Calculated properties

* SiIN(C(CH3)(NCH(CH3)2))(CH(CH3)2) adsorbed on Ni/Si-terminated NiSi(010) (axes b < a < c): rev-vdW-DF2 smallest bond length between N of the adsorbate and Si of the surface 1.84 angstrom, minimum Si-Si bond length between adsorbate and surface 2.35 angstrom, smallest bond length between I of the adsorbate and Ni of the surface 2.81 angstrom, longest carbon-carbon bond length in the adsorbate 1.53 angstrom, longest C-N bond length in the adsorbate 1.50 angstrom, nitrogen–silicon bond length in the adsorbate 1.89 angstrom
* SiI3N(C(CH3)(NCH3))(CH3) adsorbed on Co/Si-terminated CoSi2(110): rev-vdW-DF2 (remark: a lower, chelated state may have been missed; some starts fell apart, so it may be short-lived) smallest bond length between N of the adsorbate and Si of the surface 1.77 angstrom, smallest bond length between C of the adsorbate and Si of the surface 2.04 angstrom, smallest bond length between I of the adsorbate and Co of the surface 2.64 angstrom, longest C-N bond length in the adsorbate 1.53 angstrom, internal C-C bond length of the adsorbate 1.53 angstrom, nitrogen–silicon bond length in the adsorbate 1.71 angstrom